Simulation summary

| crystal | case | functional | remark | log10 of the equilibrium fractional coverage by the intact molecule, ignoring reactions (250 °C) |
|---|---|---|---|---|
| amorphous HfO2 with 6.7 OH per nm² | (cyclopentadienyl)trimethoxohafnium adsorbed on a full inhibitor layer of (dimethylamino)trimethylsilane (bound by SiMe3(NMe2) + H* → SiC3H9* + C2H7N; 2.5 per nm²), 1.19 nm² cell, gas at 10 Pa | transition-state theory on HSE06-D3(BJ)//r2SCAN+rVV10 | not checked against measurements; one patch of a glass that a learned potential made; with estimated vibrations | -5.8 |
| dehydrated amorphous SiO2 with 1.4 free OH groups per nm² and strained, exposed Si atoms | methoxo(methyl)bis(methylcyclopentadienyl)hafnium adsorbed, lateral cell area 1.45 nm², under 10 Pa of gas | transition-state theory on r2SCAN+rVV10 | not checked against measurements; one patch of a glass that a learned potential made; the slab has a lower form | 0.0 |
| clean TiN (100) facet | tricarbonyl(cycloheptatriene)molybdenum adsorbed on a full inhibitor layer of 3-hexyne (bound by hexyne → C6H9* + ½ H2; 2.8 per nm²), lateral cell area 1.78 nm², under 10 Pa of gas | transition-state theory on rev-vdW-DF2//r2SCAN+rVV10 | not checked against measurements; with estimated vibrations | -10.4 |
| clean W(110) | tricarbonyl(cycloheptatriene)molybdenum adsorbed on a full inhibitor layer of pyridine (bound by pyridine → C5H4N* + ½ H2; 4.7 per nm²), lateral cell area 1.48 nm², under 10 Pa of gas | transition-state theory on optB88-vdW//r2SCAN+rVV10 | not checked against measurements; with estimated vibrations | -7.6 |